DFT results

isolated slab with 7 metal-atom layers built from bulk P42/nmc HfO2 in the (112) orientation, orientation given in the axes of a 3.6 × 3.6 × 5.2 Å cell, both faces clean
functional: r2SCAN+rVV10
remark: not checked against measurements
avg. cation Bader charge, cation layer no. 1 from surface, avg. of both faces: 2.59 e
avg. cation Bader charge, cation layer no. 2 from surface, avg. of both faces: 2.62 e
avg. cation Bader charge, cation layer no. 3 from surface, avg. of both faces: 2.66 e
avg. cation Bader charge, cation layer no. 4 from surface, avg. of both faces: 2.66 e

isolated (10-11)-oriented La2O3 film with 6 cation layers, taken from the hexagonal P-3m1 structure, indexed using lattice parameters 3.9, 3.9 and 6.1 Å, 2×1 simulation cell, 5 H2O per 55 Å² added to each of the two surfaces
functional: r2SCAN+rVV10
remark: not checked against measurements
avg. cation Bader charge, cation layer no. 1 from surface, avg. of both faces: 2.18 e
avg. cation Bader charge, cation layer no. 2 from surface, avg. of both faces: 2.10 e
avg. cation Bader charge, cation layer no. 3 from surface, avg. of both faces: 2.08 e

unsupported 6-cation-layer slab model of the rutile (P42/mnm) SnO2 (100) surface, 2 by 1 cell, top and bottom faces each with 1 × (peroxidic O added) per 30 Å² cell
functional: r2SCAN+rVV10
remark: not checked against measurements
avg. cation Bader charge, cation layer no. 1 from surface, avg. of both faces: 2.50 e
avg. cation Bader charge, cation layer no. 2 from surface, avg. of both faces: 2.59 e
avg. cation Bader charge, cation layer no. 3 from surface, avg. of both faces: 2.60 e